SiI3N(C(CH3)(NCH3))(CH3) adsorbed on Si-terminated IrSi(011) (axes b < a < c) | rev-vdW-DF2 (remark: this method missed its lab check; a lower, chelated state may have been missed) | adsorption energy (negative values indicate binding): -1.49 eV | E_f vs. CH4(g), NH3(g), SiH4(g), HI(g) and H2(g): 0.34 eV
loss of one Cl atom from adsorbed MoOCl4 to the Mo(321) surface, leaving MoOCl3* and Cl*, at a hydrogen precoverage of 10.8 atoms per nm², in-plane cell area 1.11 nm² | harmonic transition-state theory on r²SCAN+rVV10//rev-vdW-DF2 (remark: the same calculation in rev-vdW-DF2 missed its lab check on clean surfaces' barriers; it may split as it lands; may be too fast, as any rise to the separated fragments isn't counted) | log10 k_fwd (s⁻¹) at 200 °C: 12.9 | log10 k_fwd (s⁻¹) at 300 °C: 12.8 | log10 k_fwd (s⁻¹) at 400 °C: 12.8
Ge(100)-2×1 saturated with one OH and one H per dimer (OH groups aligned on one side of the row), band of the Ge-O stretch of O bonded to Ge and Hf (mixed with the Hf-O stretch of O bonded to Ge and Hf; motion of the slab's own bonds; the lower in wavenumber of 2 such; one mode per cell) at the reacting site after the step O-H* + Hf(NMe2)4 → O-Hf(NMe2)3* + HNMe2, in-plane cell area of 1.3 nm² | DFT (PBEsol) (remark: the product may have lower forms) | mean bond length ⟨r⟩ of the stretching bonds: 1.775 Å
gas-phase dissociation Si(OMe)3(OPh) → Si(OMe)2(OPh) + OCH3 | ωB97M-V//ωB97X-D3(BJ) (remark: not checked against measurements) | bond dissociation energy D_0: 5.36 eV
amorphous TiO2 with 4.1 OH per nm², reaction Ru(tmm)(CO)3 → Ru(tmm)(CO)2* + CO (Ru(tmm)(CO)3 = tricarbonyl(trimethylenemethane)ruthenium) at a full inhibitor layer of acetic acid (bound by AcOH + OH* → C2H3O2* + H2O; 4.1 per nm²), less one molecule per cell,, 1.46 nm² cell | rev-vdW-DF2//r²SCAN+rVV10 (remark: not checked against measurements; one patch of a glass that a learned potential made) | ΔE_rxn (separated reactants → adsorbed products): 0.67 eV | overall reaction energy, separated reactants to separated products: 0.92 eV
clean Co(0001) surface, reaction Hf(NMe2)4 → C8H23HfN4* + H* (by C-H scission; Hf(NMe2)4 = tetrakis(dimethylamido)hafnium) at a full inhibitor layer of ethanol (bound by EtOH → C2H5O* + ½ H2; 5.4 per nm²), less one molecule per cell,, in-plane cell area 1.47 nm², pressure of the gas 10 Pa | transition-state theory on optB88-vdW//r²SCAN+rVV10 (remark: not checked against measurements; assumes that the H is carried off; the reference layer relaxed to a lower form; with estimated vibrations) | log10 of the net turnover frequency in s⁻¹ at 150 °C, neglecting competing reactions: -12.3 | log10 of the net turnover frequency in s⁻¹ at 250 °C, neglecting competing reactions: -11.0 | log10 of the net turnover frequency in s⁻¹ at 350 °C, neglecting competing reactions: -10.1
BaTiO3 in its perovskite form, Cm-symmetry film with -1% equibiaxial strain in the (001) plane | G0W0@PBEsol on r²SCAN+rVV10 geometries (remark: not checked against measurements; functionals give different space groups) | calculated band gap: 4.0 eV
the gas-phase ion-pair formation e⁻ + Ti(NH2)(NMe2)2 → Ti(NMe2)2⁺ + NH2⁻ + e⁻ | ωB97M-V//ωB97X-D3(BJ) (remark: not checked against measurements) | thermochemical threshold at 0 K: 9.16 eV
amorphous In-Zn oxide (In:Zn = 1:1), Zn atom (bonded to 5 O; 3.30 Å from the defect) at an O vacancy holding one H (charge +1; as H on metal; the missing O was bonded to 4 In; nearest metals In at 2.1 Å, In at 2.2 Å, In at 2.2 Å, In at 2.4 Å and Zn at 3.5 Å) | HSE06 on r²SCAN geometries (remark: such values missed their lab check; a learned potential made the glass) | C_Q(⁶⁷Zn): -12.3 MHz
wurtzite AlN with Mg on 8.33% of the cation sites and Hf on 8.33% of the cation sites, (0001) film at 0% biaxial strain, one quasi-random Al40Mg4Hf4N48 cell | r²SCAN+rVV10 (remark: not checked against measurements) | cell length a: 3.171 Å | c: 4.999 Å
the gas-phase reaction NbI2 → NbI + I | a collision-limit estimate on CCSD(T)//PBE0-D3(BJ) (remark: not checked against measurements) | log10 of the upper limit to the high-pressure-limit rate constant (s⁻¹) at 200 °C: -23.7 | log10 of the upper limit to the high-pressure-limit rate constant (s⁻¹) at 300 °C: -16.8 | log10 of the upper limit to the high-pressure-limit rate constant (s⁻¹) at 400 °C: -11.9
near-interface oxygen vacancy in a-SiO2/a-InGaZnO4, within non-crystalline SiO2, 5.6 Å from interface no. 1 | TASK (remark: one site in one model; the same calculation in HSE06 missed its lab check) | +2/+1 CTL referenced to the VBM of amorphous InGaZnO4: 2.46 eV
indium zinc oxide (amorphous, 2 In per 1 Zn), In atom (bonded to 5 O at 2.05 to 2.20 Å), defect-free, melt-quenched sample 1 | r²SCAN with semicore states (remark: such values missed their lab check, which had only other elements; a learned potential made the glass) | ¹¹⁵In C_Q: -230 MHz
gaseous SiCl3(dmp)⁺, doublet, cation of: trichloro(3-dimethylaminopropyl)silane | ωB97X-D3(BJ) | bond angle ∠(C–Si–N): 64 degrees | narrowest Cl–Si–Cl angle: 107 degrees | largest Cl–Si–Cl bond angle: 111 degrees | θ_min(Cl–Si–N): 61 degrees | largest ∠Cl–Si–N: 162 degrees
gas-phase dissociation Si(OH)2(OMe)⁺ → Si(OH)2 + OCH3⁺ (rearranged) | ωB97M-V//ωB97X-D3(BJ) (remark: not checked against measurements) | D(0 K): 3.44 eV
gaseous SbF3, name: antimony trifluoride | ωB97M-V//ωB97X-D3(BJ) | cation relaxation energy (E_relaxed − E_neutral geometry): -0.33 eV